Computed values

Crystal & Method & Remark & Result \\
\hline
the gas-phase ligand exchange MoOCl4 + BH3 → MoH(O)Cl3 + BH2Cl & ωB97M-V on a saddle from the learned potential OrbMol-v2 & not checked against measurements; DFT didn't confirm this saddle & electronic energy of the transition structure in step 2 of the 2-step singlet mechanism referenced to the isolated reactants -71.1 kJ mol⁻¹ \\
reaction NbI$_5$(g) + Si$_2$H$_6$(g) → Nb(SiH$_3$)I$_4$(g) + SiH$_3$I(g) & ωB97M-V on a saddle from the learned potential OrbMol-v2 & not checked against measurements; DFT didn't confirm this saddle & singlet TS electronic energy with respect to the isolated reactants 110.2 kJ mol⁻¹ \\